## Ir(111) (clean), band of the skeletal bend at N bonded to two C and two Ir (mixed with the rock of CH3 bonded to N; the highest in wavenumber of 3 such; one mode per cell) at the reacting site before the step NMe2* + H* → HNMe2 (earlier: HNMe2 dissociates at a bond to H), lateral cell size 1.0 nm²
r2SCAN+rVV10 results
remark: not checked against measurements
per-cell infrared absorption intensity for light polarized normal to the surface: 0.0 km/mol

## (0001) face of beta-Si3N4 carrying 6.0 NH2 sites and 6.0 NH sites per nm², band of the Si-N stretch of NH2 bonded to Si (mixed with the motion of the slab's own bonds; the higher in wavenumber of 2 such; 2 modes per cell) at the reacting site after the step N-HfCl(NH2)2* + NH3 → N-Hf(NH2)3* + HCl (earlier: HfCl4 binds at N-H and loses Cl as HCl, then NH3 replaces the grafted group's Cl with NH2, releasing HCl (twice)), lateral cell size 1.5 nm²
rev-vdW-DF2 results
remark: not checked against measurements; the product may have lower forms; less sure, as it couples to atoms that were held
per-cell infrared absorption intensity for light polarized normal to the surface: 92 km/mol

## (2×1)-reconstructed Si(100) surface with each dimer capped by one OH and one H and all OH on the same side of the row, band of the Si-O stretch of O bonded to Hf and Si (mixed with the symmetric Hf-O stretch of O bonded to Hf and Si; the higher in wavenumber of 2 such; one mode per cell) at the reacting site after the step O-H* + O-HfCl3* → (O)2HfCl2* + HCl (earlier: HfCl4 binds at O-H and loses Cl as HCl), lateral cell size 1.2 nm²
rev-vdW-DF2 results
remark: not checked against measurements; the product may have lower forms
per-cell infrared absorption intensity for light polarized normal to the surface: 280 km/mol

## low-cristobalite SiO2(101) (single-silanol coverage: 4.9 nm⁻²), band of the antisymmetric C-H stretch of CH2 bonded to C and O (one mode per cell) at the reacting site after the step O-H* + SiMe3(OEt) → O-SiMe2(OEt)* + CH4, lateral cell size 1.6 nm²
r2SCAN+rVV10 results
remark: not checked against measurements; the product may have lower forms
per-cell infrared absorption intensity for light polarized normal to the surface: 0.0 km/mol

## hydroxylated α-Al2O3(0001) surface with 15.3 bridging OH groups per nm², band of the O-H stretch of weakly hydrogen-bonded OH bonded to two Al (the lower in wavenumber of 2 such; one mode per cell) at the reacting site before the step O-SiMe3* + AlMe3 → O-AlMe2* + SiMe4 (earlier: SiMe3(NMe2) binds at O-H and loses NMe2 as HNMe2), lateral cell size 1.4 nm²
PBEsol results
remark: not checked against measurements
per-cell infrared absorption intensity for light polarized normal to the surface: 50 km/mol

## Mo(110) (clean), band of the C-H stretch of CH bonded to two C and Mo (one mode per cell) at the reacting site before the step C5H5* + H* → CpH (earlier: CpH dissociates at a bond to H), lateral cell size 1.1 nm²
r2SCAN+rVV10 results
remark: not checked against measurements
per-cell infrared absorption intensity for light polarized normal to the surface: 0.0 km/mol

## Ru(0001) (clean), band of the antisymmetric N-H stretch of NH2 bonded to two Ru (2 modes per cell) at the reacting site after the step N2H4 → NH2* + NH2* (N2H4 dissociates at its N-N bond), lateral cell size 1.0 nm²
r2SCAN+rVV10 results
remark: not checked against measurements; the product may have lower forms
per-cell infrared absorption intensity for light polarized normal to the surface: 0.0 km/mol

## mixed adlayer of H2S, SH and H on sphalerite-structure ZnS(110), formed by adsorbing one molecule per top-layer Zn and dissociating a third of the molecules, band of the bend of SH bonded to three Zn (the lower in wavenumber of 2 such; one mode per cell) at the reacting site after the step S-H* + HfCl4 → S-HfCl3* + HCl, lateral cell size 1.2 nm²
rev-vdW-DF2 results
remark: not checked against measurements; the product may have lower forms; less sure, as it couples to atoms that were held
per-cell infrared absorption intensity for light polarized normal to the surface: 1.8 km/mol

## (0001) face of 4H-SiC with each surface silicon capped by a single OH group, band of the bend of OH bonded to Mo and Si (the lower in wavenumber of 2 such; one mode per cell) at the reacting site after the step O-H* + MoO2Cl2 → O-MoO2Cl* + HCl, lateral cell size 1.0 nm²
PBEsol results
remark: not checked against measurements; an idealized termination; the product may have lower forms; rough, from few k-points
infrared intensity per cell, sum of the two in-plane polarizations: 7.0 km/mol

## Rh(111) (clean), band of the symmetric Rh-O stretch of OH bonded to three Rh (one mode per cell) at the reacting site after the step H2O → OH* + H* (H2O dissociates at a bond to H), lateral cell size 1.0 nm²
PBEsol results
remark: not checked against measurements; the product may have lower forms
per-cell infrared absorption intensity for light polarized normal to the surface: 1.6 km/mol

## bare Al(111), band of the antisymmetric N-C stretch of CH3 bonded to N (one mode per cell) at the reacting site after the step SiMe3(NMe2) → SiMe3* + NMe2*, 1.1 nm² cell
rev-vdW-DF2 results
remark: not checked against measurements; the product may have lower forms
per-cell infrared absorption intensity for light polarized normal to the surface: 0.0 km/mol

## aminated monoclinic HfO2(001), with 3.8 bridging NH2 and 3.8 bridging OH per nm², band of the O-H stretch of hydrogen-bonded OH bonded to two Hf (3 modes per cell) at the reacting site before the step N-H* + MoO2Cl2 → N-MoO2Cl* + HCl, 1.1 nm² cell
PBEsol results
remark: not checked against measurements
per-cell infrared absorption intensity for light polarized normal to the surface: 3.7 km/mol

## bare W(110), band of the Mo-Cl stretch of Cl bonded to Mo (one mode per cell) at the reacting site after the step MoO2Cl2 → MoO2Cl* + Cl*, 1.1 nm² cell
r2SCAN+rVV10 results
remark: not checked against measurements; the product may have lower forms
per-cell infrared absorption intensity for light polarized normal to the surface: 35 km/mol

## hydroxylated monoclinic ZrO2(001) (bridging OH density 7.5 nm⁻²), band of the skeletal bend at Mo bonded to Cl and five O (mixed with the antisymmetric Zr-O stretch of O bonded to Mo and two Zr; one mode per cell) at the reacting site after the step O-H* + MoO2Cl2 → O-MoO2Cl* + HCl, lateral cell size 1.1 nm²
r2SCAN+rVV10 results
remark: not checked against measurements; the product may have lower forms; less sure, as it couples to atoms that were held
per-cell infrared absorption intensity for light polarized normal to the surface: 11 km/mol

## H-passivated Si0.5Ge0.5(100)-2×1 surface with one H atom per dimer atom, band of the rock of CH3 bonded to C (mixed with the rock of CH2 bonded to C and N; one mode per cell) at the reacting site after the step Si-H* + Hf(NEtMe)4 → Si-Hf(NEtMe)3* + HNEtMe, lateral cell size 1.2 nm²
PBEsol results
remark: not checked against measurements; one random arrangement of the alloy; the product may have lower forms; rough, from few k-points
infrared intensity per cell, sum of the two in-plane polarizations: 1.5 km/mol

## (2×1)-reconstructed Ge(100) surface with each dimer atom capped by a single H, band of the rock of CH3 bonded to Si (the 3rd highest in wavenumber of 3 such; one mode per cell) at the reacting site after the step Ge-H* + SiMe3(NMe2) → Ge-SiMe3* + HNMe2, lateral cell size 1.3 nm²
PBEsol results
remark: not checked against measurements; the product may have lower forms; rough, from few k-points
infrared intensity per cell, sum of the two in-plane polarizations: 0.3 km/mol